{"formula": "C-for-Si substitution at the CSL interface of tetragonal WSi2(110) and WC-type TaN(0001) (Ta-terminated)", "case": "one solute per 0.71 nm² of interface, lattice-matched at 4:9 surface cells with a 0.2° twist, mismatch strain of 3.1% and 2.3% taken up by TaN", "xc": "r2SCAN meta-GGA", "remark": "not checked against measurements; an idealized interface, with no sites tried inside the TaN; the host has moments that may be an artifact; the conductor would break within itself first", "free-surface segregation energy from a substitutional site in bulk WSi2 (negative if bound) (solute on the WSi2 fracture surface) [eV]": -1.79}